Calculated properties

Q: What does r²SCAN give for an O atom (bonded to 2 Ga and 2 Zn; 3.89 Å from the defect) at interstitial H (charge -1; as a hydroxyl; nearest metals Ga at 2.4 Å, Ga at 2.6 Å, Zn at 2.7 Å, Ga at 2.8 Å and Ga at 2.8 Å) in amorphous Ga-Zn-O with Ga:Zn = 1:1 (remark: such values missed their lab check; a learned potential made the glass; metals trap two of the electrons)?
A: The electric quadrupole coupling constant C_Q of the O-17 nucleus is 3.20 MHz and the EFG tensor asymmetry is 0.18.

Task: estimate the LAK on r2SCAN geometries result for an O atom (bonded to 4 Zn; 3.88 Å from the defect) at an O vacancy (charge 0; the missing O was bonded to 1 In and 3 Zn; nearest metals Zn at 1.6 Å, Zn at 2.1 Å, Zn at 2.3 Å, In at 2.6 Å and Zn at 3.3 Å) in amorphous In-Zn-O with In:Zn = 1:5 (remark: such values missed their lab check; a learned potential made the glass).
Answer: electric quadrupole coupling constant C_Q of the O-17 nucleus -2.80 MHz

Task: estimate the LAK on r2SCAN geometries result for an O atom (bonded to 2 In and 1 Ga at 1.86 to 2.16 Å) in amorphous In-Ga-O with In:Ga = 3:1 (quenched sample no. 7, free of defects) (remark: such values missed their lab check; a learned potential made the glass).
Answer: electric quadrupole coupling constant C_Q of the O-17 nucleus 4.29 MHz

Q: What does HSE06 on r2SCAN geometries give for an O atom (bonded to 2 In and 2 Zn; to 1 In and 2 Zn without the defect; 3.92 Å from the defect) at an O vacancy (charge +2; the missing O was bonded to 4 In; nearest metals In at 1.8 Å, In at 2.4 Å, In at 2.9 Å, In at 3.0 Å and Zn at 3.2 Å) in amorphous In-Zn oxide (In:Zn = 5:1) (remark: such values missed their lab check; a learned potential made the glass)?
A: The electric quadrupole coupling constant C_Q of the O-17 nucleus is -2.20 MHz.

Task: estimate the r²SCAN result for an O atom (bonded to 1 In and 2 Ga; 3.10 Å from the defect) at an O vacancy holding one H (charge +1; as H on metal; the missing O was bonded to 2 In and 1 Ga; nearest metals Ga at 1.7 Å, In at 2.2 Å, In at 2.3 Å, In at 3.6 Å and In at 3.7 Å) in amorphous In-Ga-O with In:Ga = 1:1 (remark: such values missed their lab check; a learned potential made the glass).
Answer: electric quadrupole coupling constant C_Q of the O-17 nucleus 3.78 MHz and EFG tensor asymmetry 0.31

Q: What does r²SCAN give for an O atom (bonded to 1 Ga and 3 Zn; 3.58 Å from the defect) at interstitial H (charge -1; as H on metal; nearest metals Zn at 1.7 Å, In at 1.9 Å, In at 2.7 Å, In at 3.3 Å and Ga at 3.3 Å) in a-In–Ga–Zn–O with cation ratio In:Ga:Zn = 5:1:3 (remark: such values missed their lab check; a learned potential made the glass; usually not the lowest form at this charge; the sign means little, as η is near 1)?
A: The electric quadrupole coupling constant C_Q of the O-17 nucleus is 2.80 MHz and the EFG tensor asymmetry is 0.91.

Task: estimate the HSE06 on r2SCAN geometries result for an O atom (bonded to 2 Ga and 1 Zn; 2.97 Å from the defect) at an O vacancy holding one H (charge +1; as H on metal; the missing O was bonded to 2 Ga and 1 Zn; nearest metals Ga at 1.7 Å, Ga at 1.7 Å, Zn at 2.6 Å, Ga at 3.5 Å and Zn at 3.5 Å) in a-In–Ga–Zn–O with cation ratio In:Ga:Zn = 2:3:1 (remark: such values missed their lab check; a learned potential made the glass; includes a lasting rearrangement of the glass).
Answer: electric quadrupole coupling constant C_Q of the O-17 nucleus 5.42 MHz

Q: What does LAK on r2SCAN geometries give for an O atom (bonded to 1 In and 2 Ga at 1.86 to 2.21 Å) in amorphous In-Ga oxide (In:Ga = 1:2) (defect-free, quenched sample 7) (remark: such values missed their lab check; a learned potential made the glass)?
A: The electric quadrupole coupling constant C_Q of the O-17 nucleus is 3.77 MHz.

Task: estimate the r2SCAN with semicore states result for an O atom (bonded to 2 In and 2 Ga at 1.88 to 2.58 Å) in a-In–Ga–Zn–O with cation ratio In:Ga:Zn = 1:4:1 (quenched sample no. 7, free of defects) (remark: such values missed their lab check; a learned potential made the glass).
Answer: electric quadrupole coupling constant C_Q of the O-17 nucleus 4.58 MHz

Q: What does LAK on r2SCAN geometries give for an O atom (bonded to 1 In, 1 Ga and 1 Zn; 3.54 Å from the defect) at an O vacancy (charge +2; the missing O was bonded to 2 In, 1 Ga and 1 Zn; nearest metals In at 2.3 Å, In at 2.5 Å, Ga at 2.5 Å, Zn at 2.5 Å and In at 3.3 Å) in a-In–Ga–Zn–O with cation ratio In:Ga:Zn = 1:2:1 (remark: such values missed their lab check; a learned potential made the glass)?
A: The electric quadrupole coupling constant C_Q of the O-17 nucleus is 3.34 MHz.

Q: What does r²SCAN give for an O atom (bonded to 3 In and 1 Ga; to 2 In and 1 Ga without the defect; 3.45 Å from the defect) at interstitial H (charge -1; as a hydroxyl; nearest metals Zn at 2.2 Å, Zn at 2.4 Å, Zn at 2.5 Å, In at 3.0 Å and In at 3.1 Å) in amorphous In-Ga-Zn oxide (In:Ga:Zn = 3:2:1) (remark: such values missed their lab check; a learned potential made the glass; the structure isn't a minimum in HSE06; it may ionize in a larger cell; metals trap two of the electrons, and in HSE06 such forms are almost never as stable as charge +1)?
A: The electric quadrupole coupling constant C_Q of the O-17 nucleus is -2.44 MHz and the EFG tensor asymmetry is 0.82.

Q: What does LAK on r2SCAN geometries give for an O atom (bonded to 1 In and 2 Ga; 3.02 Å from the defect) at interstitial H (charge +1; as a hydroxyl; nearest metals Zn at 2.3 Å, Zn at 2.5 Å, Zn at 2.8 Å, Ga at 3.1 Å and Zn at 3.1 Å) in a-In–Ga–Zn–O with cation ratio In:Ga:Zn = 3:1:2 (remark: such values missed their lab check; a learned potential made the glass)?
A: The electric quadrupole coupling constant C_Q of the O-17 nucleus is 4.92 MHz.

Task: estimate the HSE06 on r2SCAN geometries result for an O atom (bonded to 3 Ga; 3.52 Å from the defect) at interstitial H (charge -1; as a hydroxyl; nearest metals Ga at 2.4 Å, Ga at 2.5 Å, Ga at 2.8 Å, Ga at 3.0 Å and Ga at 3.0 Å) in am-Ga2O3 (remark: such values missed their lab check; a learned potential made the glass; metals trap two of the electrons; includes a lasting rearrangement of the glass; the sign means little, as η is near 1).
Answer: electric quadrupole coupling constant C_Q of the O-17 nucleus -5.05 MHz

Task: estimate the HSE06 on r2SCAN geometries result for an O atom (bonded to 1 In and 2 Ga; 2.89 Å from the defect) at an O vacancy holding one H (charge -1; as H on metal; the missing O was bonded to 1 In, 1 Ga and 1 Zn; nearest metals Zn at 1.7 Å, In at 2.0 Å, Ga at 2.6 Å, Ga at 3.4 Å and Ga at 3.6 Å) in a-InGaZnO4 (cooling rate 3 K/ps) (remark: such values missed their lab check; a learned potential made the glass; metals trap two of the electrons, and in HSE06 such forms are almost never as stable as charge +1).
Answer: electric quadrupole coupling constant C_Q of the O-17 nucleus 6.13 MHz

Task: estimate the r²SCAN result for an O atom (bonded to 3 In; 3.33 Å from the defect) at an O vacancy (charge 0; the missing O was bonded to 2 In and 2 Ga; nearest metals In at 1.9 Å, Ga at 2.1 Å, Ga at 2.2 Å, In at 2.4 Å and Zn at 2.9 Å) in a-In–Ga–Zn–O with cation ratio In:Ga:Zn = 2:1:2 (remark: such values missed their lab check; a learned potential made the glass; it may ionize in a larger cell).
Answer: electric quadrupole coupling constant C_Q of the O-17 nucleus 5.09 MHz and EFG tensor asymmetry 0.08

Task: estimate the LAK on r2SCAN geometries result for an O atom (bonded to 2 Ga and 2 Zn; 3.67 Å from the defect) at interstitial H (charge -1; as a hydroxyl; nearest metals Ga at 2.4 Å, Ga at 2.6 Å, Zn at 2.6 Å, Ga at 2.7 Å and Zn at 2.9 Å) in amorphous Ga-Zn-O with Ga:Zn = 5:1 (remark: such values missed their lab check; a learned potential made the glass; metals trap two of the electrons; includes a lasting rearrangement of the glass).
Answer: electric quadrupole coupling constant C_Q of the O-17 nucleus -3.01 MHz